At the PET-OMAD-S (machine-learned potential) level, GeSiCSn [R3m] shows a mean atomic volume of 18.3 A^3/atom.